Task: estimate the r²SCAN result for CePdIn2 (Cmcm).
Answer: formation energy from the elements -0.72 eV atom⁻¹

Task: estimate the r²SCAN+rVV10 shifted to the HSE06 gap result for KMgAsI6 (P312).
Answer: zero-frequency electronic refractive index 2.31, high-frequency dielectric constant ε∞ 5.32, n at 589 nm 2.53, Δn (long-wavelength limit) 0.069, 589 nm birefringence 0.112 and Abbe number 6.8